Computed values

Q: What does r2SCAN+rVV10 give for a freestanding anatase (I41/amd) TiO2 (101) slab with 6 cation layers (2×1 cell, bare, doped with 2 Sc for Ti and 1 O vacancy per 39 Å² cell, dopants in the outermost cation layer) (remark: not checked against measurements)?
A: The solution energy (taking up bixbyite Sc2O3 and giving off rutile TiO2) is 0.879 eV per Sc and the vacuum-level offset of the doped film minus that of the undoped film (dopant-side face relative to the opposite face) is -0.65 eV.

Q: What does PBEsol on r2SCAN+rVV10 geometries give for a free-standing (100) slab of polar orthorhombic (Pca21) HfO2 with 6 cation layers (polar axis c, 1×2 cell, bare, doped with 2 Sc for Hf and 1 O vacancy per 51 Å² cell, dopants in the middle layers) (remark: not checked against measurements; the doped film is only metastable; includes a rearrangement of a face)?
A: The solution energy of scandium for host + bixbyite Sc2O3 → Sc-doped host + monoclinic HfO2 is 0.556 eV per Sc and the magnitude of the dopant-induced change in the vacuum potential step across the slab is 0.24 eV.

Task: estimate the LDA on r2SCAN+rVV10 geometries result for a wurtzite AlN (10-10) slab model (space group P63mc, 6 cation layers, no substrate) (3×2 cell, bare, doped with 1 Sc for Al per 92 Å² cell, dopants in the middle layers) (remark: not checked against measurements).
Answer: solution energy (taking up rock-salt ScN and giving off wurtzite AlN) 1.251 eV per Sc and magnitude of the dopant-induced change in the vacuum potential step across the slab 0.03 eV

Task: estimate the r2SCAN on r2SCAN+rVV10 geometries result for a freestanding (101)-oriented tetragonal Hf0.5Zr0.5O2 (P42/nmc) thin film with a thickness of 6 cation layers (indexed on a 3.6 × 3.6 × 5.2 Å cell, Hf and Zr in alternate planes, bare, doped with 2 Sc for Hf and 1 O vacancy per 45 Å² cell, dopants in the middle layers) (remark: not checked against measurements; the doped film is only metastable; includes a rearrangement of a face).
Answer: solution energy of scandium for host + bixbyite Sc2O3 → Sc-doped host + monoclinic HfO2 0.329 eV per Sc and magnitude of the dopant-induced change in the vacuum potential step across the slab 0.35 eV